Mg2CaAs2(10-12) [#164] / DFT (r2SCAN) / γ_surf: 0.80 J/m2
Cu5Pd3(100) [#229] / DFT (r2SCAN) / γ_surf: 1.83 J/m2